DFT results

HfPtSe₄ [C2/m], two-dimensional (2D) nanosheet, thickness 1 layer | PBE+D3(BJ) | cleavage energy E_cl: 0.4 J m-2
CsScBr₂Cl [P4/mmm] | PBE | mean density of states in a window of roughly ±0.4 eV centred on E_F: 0.610 states/eV per atom | G_VRH: 16.47 GPa | Young's modulus E in the Hill approximation: 41.53 GPa | ω_max(Γ) of the simulation cell: 266.2 cm-1
(110) zinc-blende BN surface, t_film = 11.5 Å | PBEsol (remark: doubtful: it includes the strain energy of another functional's geometry) | surface energy per unit area: 3.1 J m-2
NiAs-type NiBi [P63/mmc], (10-10) surface, 7.2 Å film | LDA | mean density of states in a window of roughly ±0.2 eV centred on E_F: 0.929 states/eV per atom
MnP-type IrSi [Pnma], (001) surface, 6.3 Å film | PBEsol | mean density of states in a window of roughly ±0.2 eV centred on E_F: 0.474 states/eV per atom
BaSrCd₄P₄ [C2/m], point defect Cuᵢ[0], 30-atom cell, chemical potentials of the pure elements | PBEsol | E_f: 1.6 eV
HfZrGe2O8 [P422] | PBEsol+U | mean atomic volume: 10 Å^3/atom
Tl₃NSeS₂ [Cm] | LDA | ΔH_f: 0.0 eV/atom
(11-20) anti-CdCl2-type Cs₂O surface, t_film = 10.3 Å | PBEsol | surface energy per unit area: 0.2 J m-2
Zr₃Ta₃Al₂C₄ [P-3m1] | r2SCAN | cell length a: 3.214 Å | lattice constant c: 19.41 Å
MgGeO3 [C2/m] | MACE-MPA-0 (machine-learned potential) | ΔH_f: -2.2 eV/atom [lab value: MgGeO3 (phase not stated): formation enthalpy = -1208.3 kJ/mol, or -2.5046 eV/atom (298 K)]
kyanite (Al₂SiO₅), point defect V_Al[0] (site 3 of 4), 32-atom cell, chemical potentials of the pure elements | r2SCAN | E_f: 13.8 eV